DFT-LDA gives orthorhombic GaAl4As5 (Imm2, no. 44) a lattice constant a of 3.991 Å, a lattice constant b of 19.94 Å, a lattice constant c of 5.633 Å, a density of 4.091 g/cm³ and a mean distance to the nearest neighbour of 2.440 Å.
PET-OMat-S (machine-learned potential) gives rhombohedral CoNi2TeO6 (R3, no. 146) a volume of 10.9 Å³/atom.
DFT-LDA gives trigonal CdHgSeTe (P3m1, no. 156) (+6.75% [0001]/[11-20] shear strain) an energy relative to the unstrained cell of 5.136 meV/atom and a shear stress of 0.792 GPa.
DFT-LDA predicts that cubic potassium aluminate (KAlO2) (Fd-3m, no. 227) has a Poisson's ratio (Hill average) of 0.347.
r2SCAN meta-GGA gives tetragonal Sc2TaVO8 (I-4, no. 82) (biaxially strained by +3% in the (001) plane) a strain normal to the (001) plane of -2.075 %.
DFT (PBE) predicts that orthorhombic Ba2SI2 (Ibam, no. 72) (uniaxial strain ∥ [010]: +3%) has a lattice constant a of 8.561 Å, a lattice constant b of 13.90 Å, a lattice constant c of 7.793 Å, a density of 4.016 g/cm³, a mean distance to the nearest neighbour of 3.232 Å and a shortest distance from Ba to its first shell of neighbours of 2.989 Å.
DFT-LDA gives tetragonal thallium monoselenide a formation energy of -0.23 eV/atom. Experiment gives it a formation enthalpy of -14.65 kcal/mol (298 K).
DFT (PBEsol) predicts that tetragonal LiZnPSe4 (I-4, no. 82) (lattice parameters set to LiZnPS4 values) has a lowest optical phonon at the zone centre (negative if imaginary) of 56.35 cm⁻¹.
mBJ predicts that magnesium metasilicate perovskite (uniaxial strain ∥ [100]: +1.5%) has an electron effective mass of 0.51 m_e.
DFT (PBEsol) gives trigonal cobalt disilicide (CoSi2) (P-3m1, no. 164) (lattice parameters set to CoGe2 values) a magnetic moment of 0.00 μB/atom.
PET-OMat-S (machine-learned potential) gives L10 PdPt (P4/mmm, no. 123) a lowest optical phonon at the zone centre (negative if imaginary) of 137.9 cm⁻¹.
DFT (PBEsol) gives cubic LuHgSn (F-43m, no. 216) a formation energy of -0.31 eV/atom.
DFT (PBE) predicts that gahnite (zinc aluminate) (remark: doubtful: it includes the strain energy of another functional's geometry) has a formation energy of -2.57 eV/atom. In experiments on it, the formation enthalpy is -2071 kJ/mol (298 K).
DFT (PBEsol) predicts that tetragonal Y3Si6N11 (P4bm, no. 100) (biaxially strained by -2.25% in the (110) plane) has a volume of 11.4 Å³/atom.
DFT (PBEsol) gives tetragonal PZT 50/50 (Pb2ZrTiO6) (P4mm, no. 99) a bulk modulus of 113 GPa. Experimentally, PbZr0.5Ti0.5O3 (alloy) has a bulk modulus of 76 GPa (ceramic, sample possibly porous).
r2SCAN meta-GGA predicts that hexagonal manganese antimonide (MnSb) (P63/mmc, no. 194) (hexagonal wurtzite as starting point) (remark: doubtful: it includes the strain energy of another functional's geometry) has a formation energy of -0.03 eV/atom. In experiments on it, the formation enthalpy is -27.2 kJ/mol, or -0.141 eV/atom (hexagonal, 298 K).